DFT results

Task: estimate the RPBE//rev-vdW-DF2 result for MoO(NH₂)Cl₄* + H* → MoO(NH₂)Cl₃* + HCl* on the Mo/N-terminated β-Mo₂N(001) surface (remark: a much lower path may exist; only an estimate, as no saddle converged).
Answer: activation barrier from the separately adsorbed reactants 1.31 eV